Σ11 (113)[1-10] symmetric tilt grain boundary in fcc Cu, pulled along its normal at 0 K with the lateral lattice held, 22-site bicrystal 2.5 Å across at its narrowest with boundaries 12 Å apart, 450 eV cutoff, strain counted from the clean bicrystal's length, tension positive by PBEsol (remark: not fully relaxed) => normal stress (at 23.25% strain) 14.2 GPa, normal stress (at 24% strain) 16.3 GPa
C inserted interstitially at a Σ3 symmetric tilt grain boundary in BCC Mo (boundary plane (111), tilt axis [1-10]), one C atom per 0.17 nm² of boundary, pulled along its normal at 0 K with the lateral lattice held, 30-site bicrystal 4.5 Å across at its narrowest with boundaries 14 Å apart, strain counted from the clean bicrystal's length, tension positive by r2SCAN => normal stress (at 0% strain) -5.4 GPa, normal stress (at 3% strain) 6.6 GPa, normal stress (at 6% strain) 16.0 GPa, normal stress (at 9% strain) 23.2 GPa, normal stress (at 12% strain) 28.4 GPa, normal stress (at 15% strain) 31.8 GPa
interstitial B at the Σ7 (321)[-111] symmetric tilt grain boundary in bcc W, one B atom per 0.38 nm² of boundary, pulled along its normal at 0 K with the lateral lattice held, 60-site bicrystal 5.5 Å across at its narrowest with boundaries 13 Å apart, strain counted from the clean bicrystal's length, tension positive by RPBE => normal stress (at 0% strain) -3.7 GPa, normal stress (at 3% strain) 8.2 GPa, normal stress (at 6% strain) 17.8 GPa, normal stress (at 9% strain) 25.4 GPa, normal stress (at 12% strain) 31.1 GPa, normal stress (at 15% strain) 33.8 GPa
perfect crystal of CsCl-type NiAl, pulled normal to (111) at 0 K with the lateral lattice held and no shear, in its smallest cell, which allows no slip, tension positive by PBEsol => normal stress (at 30% strain) 27.6 GPa, normal stress (at 33% strain) 27.3 GPa